Calculated properties

Within transition-state theory on PBEsol, an isolated Co adatom on Ru(0001) whose top layer contains Cr at a fraction of 1/4 (remark: not checked against measurements; the added element's arrangement is assumed) is found to have a single-path hopping rate in the most favorable direction at 25 °C of 440000 s⁻¹, a single-path hopping rate in the most favorable direction at 100 °C of 1e+07 s⁻¹, a single-path hopping rate in the most favorable direction at 250 °C of 3.7e+08 s⁻¹ and a single-path hopping rate in the most favorable direction at 400 °C of 2.7e+09 s⁻¹.